First-principles data

## isolated slab with 6 metal-atom layers built from bulk antipolar Pbca Hf₀.₅Zr₀.₅O₂ in the (100) orientation, +1.5% equibiaxial strain, adsorbate-free, plane-by-plane Hf/Zr alternation, hkl relative to a 10.0 × 5.2 × 5.1 Å cell
r2SCAN+rVV10 results
remark: not checked against measurements
in-plane stress σ along the 5.14 Å cell vector (bulk reference at the same strain, + tensile, − compressive): 6.09 GPa
bulk stress σ_yy at the same strain (y in-plane and perpendicular to the 5.14 Å cell edge, tension positive): 6.53 GPa
absolute off-diagonal in-plane stress σ_xy of the equally strained bulk crystal (x ∥ 5.14 Å lattice vector): 0.01 GPa
surface stress along the 5.14 Å cell edge (tensile positive): -2.80 N/m
surface stress perpendicular to the 5.14 Å cell edge (tensile positive): 0.05 N/m
unsigned shear surface stress along the cell's 5.14 Å side: 0.00 N/m

## a free-standing (100) film of 6 cation layers cut from polar orthorhombic (Pca21) ZrO2, polar axis c, at +1.5% biaxial strain, bare
r2SCAN+rVV10 results
remark: not checked against measurements
in-plane stress σ along the 5.14 Å cell vector (bulk reference at the same strain, + tensile, − compressive): 6.29 GPa
bulk stress σ_yy at the same strain (y in-plane and perpendicular to the 5.14 Å cell edge, tension positive): 6.48 GPa
absolute off-diagonal in-plane stress σ_xy of the equally strained bulk crystal (x ∥ 5.14 Å lattice vector): 0.01 GPa